Calculated properties

HSE06-D3//r²SCAN+rVV10 predicts that Cr(CO)6 adsorbed on the hydroxylated monoclinic HfO2 (-111) surface (2.3 terminal OH/nm² and 2.3 bridging OH/nm²) (coverage 0.76 per nm², intact) (remark: not checked against measurements; a bond of the surface opens) has an adsorption energy (negative if bound) of -1.18 eV.
RPBE-D3//r²SCAN+rVV10 gives acetic acid adsorbed on GaN(0001), with OH on three in four of the top Ga atoms and H2O on the rest (coverage 0.95 per nm², intact) (remark: not checked against measurements; the slab has an unscreened polarization field; the surface is metastable, as it has a lower form) an adsorption energy (negative if bound) of -0.64 eV.
rev-vdW-DF2//r²SCAN+rVV10 gives AlMe2Cl adsorbed on fluorinated wurtzite ZnO(0001), with 5.6 bridging F per nm² (coverage 0.92 per nm², intact) (remark: not checked against measurements; the slab has an unscreened polarization field; counts from the monomer, though the vapour can be largely dimers; at best metastable, as a reacted form is lower in r2SCAN+rVV10; a bond of the surface opens) an adsorption energy (negative if bound) of -2.19 eV.
r²SCAN+rVV10//rev-vdW-DF2 predicts that adsorbed N2H4 on Ru(0001) with preadsorbed NH at 9.8 per nm² (1.02 nm² cell) (remark: the same calculation in rev-vdW-DF2 missed its lab check on clean surfaces; the layer rearranges into a higher form than its reference, and a lower one may exist) has an adsorption energy E_ads (negative = bound) of -0.98 eV and an adsorption energy penalty vs. the clean surface (positive = weaker binding) of 0.93 eV.
RPBE-D3//r²SCAN+rVV10 predicts that Zr(NMe2)4 adsorbed on 4H-SiC(0001), with one OH on each top Si atom (coverage 1.02 per nm², intact) (remark: not checked against measurements; an idealized termination; at best metastable, as a reacted form is lower in r2SCAN+rVV10) has an adsorption energy (negative if bound) of -0.80 eV.
HSE06-D3//r²SCAN+rVV10 predicts that WF6 on the pristine bixbyite Y2O3 (111) surface (coverage 0.52 per nm², intact) (remark: not checked against measurements) has an adsorption energy (negative if bound) of -3.25 eV.
r²SCAN+rVV10//rev-vdW-DF2 gives C2H2 on O-precovered Mo(110) (10.7 O/nm²) (1.12 nm² cell) (remark: the same calculation in rev-vdW-DF2 missed its lab check on clean surfaces; the layer has a lower arrangement that the search missed) an adsorption energy E_ads (negative = bound) of -3.73 eV and an adsorption energy penalty vs. the clean surface (positive = weaker binding) of 0.73 eV.
r²SCAN+rVV10 predicts that SiH4 adsorption on AlN(0001) covered by OH on 0.75 and H2O on 0.25 of the top Al atoms (coverage 1.00 per nm², intact) (remark: not checked against measurements; the slab has an unscreened polarization field; the surface is metastable, as it has a lower form) has an adsorption energy (negative if bound) of -0.22 eV.
rev-vdW-DF2 gives adsorbed HCN on Ir(111) with preadsorbed CN at 6.8 per nm² (1.03 nm² cell) (remark: this method missed its lab check on clean surfaces; the search may have missed a lower arrangement of the layer) an adsorption energy E_ads (negative = bound) of -1.41 eV and an adsorption energy penalty vs. the clean surface (positive = weaker binding) of 0.00 eV.
CCSD(T)-corrected RPA+rSE//r²SCAN+rVV10 predicts that H2O adsorbed on α-cristobalite SiO2(101) with 4.9 NH2 per nm² (coverage 0.61 per nm², intact) (remark: not checked against measurements; the surface is metastable, as it has a lower form) has an adsorption energy (negative if bound) of -0.49 eV.
ωB97M-V//r²SCAN+rVV10 predicts that CF2 on the Ge(100)-(2×1):Cl surface, one Cl on every dimer atom (coverage 0.78 per nm², intact) (remark: not checked against measurements; distant slab atoms move, so it may depend on the cell's size; at best metastable, as a reacted form is lower in r2SCAN+rVV10; a bond of the surface opens) has an adsorption energy (negative if bound) of -0.47 eV.
rev-vdW-DF2//r²SCAN+rVV10 predicts that SiH2(NEt2)2 adsorbed on Si0.5Ge0.5(100)-(2×1), with one H on each dimer atom (coverage 0.41 per nm², intact) (remark: not checked against measurements; one random arrangement of the alloy) has an adsorption energy (negative if bound) of -0.59 eV.
rev-vdW-DF2//r²SCAN+rVV10 predicts that H2O adsorbed on a freestanding graphene sheet (coverage 0.77 per nm², intact) has an adsorption energy (negative if bound) of -0.11 eV.
RPBE-D3//r²SCAN+rVV10 predicts that SF6 adsorbed on bare bixbyite In2O3(111) (coverage 0.56 per nm², intact) (remark: not checked against measurements) has an adsorption energy (negative if bound) of -0.26 eV.
rev-vdW-DF2//r²SCAN+rVV10 predicts that SiMe4 adsorbed on β-Si3N4(0001) with 6.0 F and 6.0 NH per nm² (coverage 0.67 per nm², intact) (remark: not checked against measurements) has an adsorption energy (negative if bound) of -0.31 eV.
r²SCAN+rVV10//rev-vdW-DF2 predicts that adsorbed RuO4 on the Al-terminated (100) surface of RuAl at a preadsorbed Al coverage of 14.9 atoms nm⁻² (1.07 nm² cell) (remark: the same calculation in rev-vdW-DF2 missed its lab check on clean surfaces; the surface itself rearranges; an adsorbed state may be short-lived; it may split as it lands; the layer is metastable) has an adsorption energy E_ads (negative = bound) of -10.45 eV and an adsorption energy penalty vs. the clean surface (positive = weaker binding) of -2.16 eV.
HSE06-D3//r²SCAN+rVV10 gives NH3 on a Si(100)-(2×1) slab whose dimers each hold one NH2 and one H, with all NH2 on the same side of the row (coverage 0.85 per nm², intact) (remark: not checked against measurements) an adsorption energy (negative if bound) of -0.43 eV.
r²SCAN+rVV10//rev-vdW-DF2 predicts that CH3CH2CH3 surface species on an Al3Ti(110) slab with aluminum termination (remark: the same calculation in rev-vdW-DF2 missed its lab check) has an adsorption energy E_ads (negative = bound) of -0.26 eV and a formation energy with CH4(g) and H2(g) as reference states of 1.25 eV.
HSE06-D3//r²SCAN+rVV10 gives AlHMe2 adsorbed on bare anatase TiO2(101) (coverage 0.86 per nm², intact) (remark: not checked against measurements; counts from the monomer, though the vapour can be largely dimers) an adsorption energy (negative if bound) of -2.18 eV.
rev-vdW-DF2 gives HfCp(NMe2)3 adsorbed on TiN(111), with a full layer of O in the places of the next N (coverage 0.68 per nm², intact) (remark: not checked against measurements; an idealized termination; a bond of the surface opens) an adsorption energy (negative if bound) of -1.73 eV.
r²SCAN+rVV10//rev-vdW-DF2 predicts that CH2CO_ads on copper (111) (remark: the same calculation in rev-vdW-DF2 missed its lab check) has an adsorption energy E_ads (negative = bound) of -0.55 eV and a formation energy E_f with respect to gaseous CH4, H2O and H2 of 3.74 eV.
r²SCAN+rVV10 gives PhSH adsorbed on bare α-MoO3(010) (coverage 0.77 per nm², intact) (remark: not checked against measurements; the gap nearly closes, so it's sensitive to the cell and method) an adsorption energy (negative if bound) of -0.51 eV.
RPBE-D3//r²SCAN+rVV10 predicts that AlMe2Cl adsorbed on bare In0.5Ga0.5As(110) (coverage 0.69 per nm², intact) (remark: the same calculation in r2SCAN+rVV10 missed its lab check; the alloy is an ordered stand-in; counts from the monomer, though the vapour can be largely dimers) has an adsorption energy (negative if bound) of -1.37 eV.
r²SCAN+rVV10//rev-vdW-DF2 gives HF adsorbed on Rh(211) (remark: the same calculation in rev-vdW-DF2 missed its lab check; the slab's lower magnetic state isn't used) an adsorption energy E_ads (negative = bound) of -0.45 eV.
RPBE-D3//r²SCAN+rVV10 gives SiH2(NEt2)2 adsorbed on hydroxylated α-Al2O3(0001), with 15.3 bridging OH per nm² (coverage 0.73 per nm², intact) (remark: not checked against measurements) an adsorption energy (negative if bound) of -0.94 eV.
r²SCAN+rVV10//rev-vdW-DF2 predicts that AlH3(N(CH3)3) adsorbed on Al/Ni-terminated NiAl(110) precovered with 22.4 Ni per nm² (0.94 nm² cell) (remark: the same calculation in rev-vdW-DF2 missed its lab check on clean surfaces; a bond is so stretched that an adsorbate may be little more than its pieces; may include the slab's own magnetism; an adsorbed state may be short-lived; it may split as it lands) has an adsorption energy E_ads (negative = bound) of -3.43 eV and an adsorption energy penalty vs. the clean surface (positive = weaker binding) of -1.09 eV.
rev-vdW-DF2 gives H adatom on a bare Ni(100) slab (coverage 1.04 per nm²) (remark: the same calculation in r2SCAN+rVV10 missed its lab check) an adsorption energy (negative if bound) of -2.91 eV and an adsorption energy using one-half the total energy of free H2 as the zero of -0.48 eV.
rev-vdW-DF2 gives H2 surface species on a Mo3Si(110) slab with silicon termination (remark: this method missed its lab check) an adsorption energy E_ads (negative = bound) of -0.38 eV.
r²SCAN+rVV10//rev-vdW-DF2 gives Al(N(CH3)2)2(MeCp) adsorbed on Al/Sc-terminated Al3Sc(111) (remark: the same calculation in rev-vdW-DF2 missed its lab check) an adsorption energy E_ads (negative = bound) of -2.23 eV and a formation energy w.r.t. Al(s) + CH4(g) + NH3(g) + H2(g) of 8.79 eV.
rev-vdW-DF2 gives Hf(CH3)2Cp2 adsorbed on Hf/N-terminated HfN(100) (remark: this method missed its lab check; the program warned about an electronic state) an adsorption energy E_ads (negative = bound) of -1.07 eV and a formation energy (reference species: Hf(s), CH4(g), H2(g)) of 9.87 eV.
optB88-vdW//rev-vdW-DF2 predicts that SiCl3CH3 adsorbed on Si-terminated hexagonal MoSi2(10-11) (remark: the same calculation in rev-vdW-DF2 missed its lab check) has an adsorption energy E_ads (negative = bound) of -0.58 eV and a formation energy with CH4(g), SiH4(g), HCl(g) and H2(g) as reference species of -3.04 eV.
rev-vdW-DF2 gives AlH2Cl_ads on tungsten (110) (remark: this method missed its lab check; some starts fell apart, so it may be short-lived) an adsorption energy E_ads (negative = bound) of -3.38 eV and a formation energy (reference species: Al(s), HCl(g), H2(g)) of -3.56 eV.